Computed values

r2SCAN+rVV10 predicts that C4H10N4S2 (P2_1/c) has an electron mass (along b) of 1.9 m_e, an electron mass (at 22° from [10−1]) of 2.4 m_e and an electron mass (at 22° from [101]) of 4.2 m_e.
r2SCAN predicts that Cs2GaH3P4O14 (P2_1/c) has an electron mass (at 2° from the normal to the bc plane) of 0.47 m_e, an electron mass (along b) of 0.53 m_e and an electron mass (at 2° from c) of 0.55 m_e.
r2SCAN+U gives Ce2W3O12 (C2/c) an electron mass (at 6° from c) of 2.2 m_e, an electron mass (along b) of 2.8 m_e and an electron mass (at 6° from the normal to the bc plane) of 4.1 m_e.
r2SCAN+rVV10 predicts that C9H12ClN3O3Zn (P-1) has an electron mass (at 16° from c) of 1.9 m_e, an electron mass (at 25° from the normal to the ac plane) of 4.2 m_e and an electron mass (at 8° from the normal to the bc plane) of 26 m_e.